DFT results

1. clean Ru(0001), reaction [C11H19O2]* + Ru(tmm)(CO)3 → [C11H19O2]Ru(tmm)(CO)2* + CO (Ru(tmm)(CO)3 = tricarbonyl(trimethylenemethane)ruthenium) at a full inhibitor layer of 2,2,6,6-tetramethyl-3,5-heptanedione (enol) (bound by Hthd → C11H19O2* + ½ H2; 1.9 per nm²), cell footprint 1.57 nm², gas pressure set to 10 Pa: transition-state theory on r²SCAN+rVV10 (remark: not checked against measurements; an unconfirmed saddle; with estimated vibrations) log10 of the net rate per site in s⁻¹, ignoring competing reactions (150 °C) -21.2, log10 of the net rate per site in s⁻¹, ignoring competing reactions (250 °C) -17.3, log10 of the net rate per site in s⁻¹, ignoring competing reactions (350 °C) -14.7
2. dititanium nitride (P42/mnm, #136), nickel incorporated on the titanium sublattice, rich limits from the elemental reference phases or the onset of spontaneous vacancy formation, neglecting secondary compound phases: optB86b-vdW on r²SCAN geometries (remark: not checked against measurements) solution energy (Ti-rich, Ni from bulk Ni) 2.51 eV, solution energy (N-rich, Ni from bulk Ni) 0.33 eV
3. (0001)-oriented β-Si3N4 with surface concentrations of 6.0 × 10¹⁴ NH2/cm² and 6.0 × 10¹⁴ NH/cm², F atom (bonded to Ti; accepting an H bond from N; one of 2 alike) of intact adsorbed TiF4, 0.67 nm⁻² coverage: r²SCAN+rVV10 bond length F-Ti 1.79 Å, hydrogen-bond length from H to its acceptor (accepted from N) 2.17 Å, height above the adsorbate-free surface's top heavy atom 2.2 Å
4. reaction Al(acac)(CH3)2* → Al(acac)(CH3)* + CH3* on Co(0001), acac: acetylacetonate: rev-vdW-DF2 (remark: this method missed its lab check; no saddle, as the path falls straight to the products; the top lies below the separated reactants or products) energy of the proposed path's top above the adsorbed reactant -0.09 eV, energy of the proposed path's top relative to the gas-phase reactant -1.37 eV
5. Mo_3 cluster adsorbed on Al(111), lowest total energy among the structures sampled, no cluster-surface reaction: DFT (PBEsol) (remark: the same calculation in r2SCAN+rVV10 missed its lab check; rests on an intact structure that is metastable against reacting with the surface) binding energy per atom against isolated adatoms (positive if bound) 1.40 eV, energy to detach one atom as an isolated adatom 2.13 eV, energy per atom relative to the bulk metal 2.07 eV, binding energy per atom against free atoms (positive if bound) 5.05 eV
6. 4H-SiC (P63mc), interstitial Au, net spin 1 μB at charge +2 and 0 μB at charge +1, in a metastable form at charge +1: HSE06 hybrid DFT (remark: such values missed their lab check) relaxation energy (charge +2, from the geometry of charge +1) 0.31 eV, Huang Rhys factor (charge +2, from the geometry of charge +1) 7.5, effective phonon energy (charge +2, along the +2/+1 configuration coordinate) 32 meV, relaxation energy (charge +1, from the geometry of charge +2) 0.32 eV, Huang Rhys factor (charge +1, from the geometry of charge +2) 7.6, effective phonon energy (charge +1, along the +2/+1 configuration coordinate) 33 meV
7. H-terminated Si(111) with one H per top-layer Si atom, etch step (*Si)3SiH + HF(g) + NH3(g) → (*Si)3SiF + H2(g) + NH3(g) (HF replacing H, with NH3 as the proton's relay), 1.15 nm² supercell: transition-state theory on HSE06-D3(BJ)//r²SCAN+rVV10 (remark: r2SCAN+rVV10 missed its lab check on barriers) log10 of the rate constant of crossing the barrier in s⁻¹ (from the adsorbed state, 25 °C) -2.9, log10 of the rate constant of crossing the barrier in s⁻¹ (from the adsorbed state, 250 °C) 3.0, log10 of the rate constant of crossing the barrier in s⁻¹ (from the adsorbed state, 600 °C) 6.1
8. the gas-phase dissociation MoOCl(OiPr)⁻ → MoCl(OiPr) + O⁻: ωB97M-V//ωB97X-D3(BJ) (remark: not checked against measurements) dissociation energy at 0 K 6.75 eV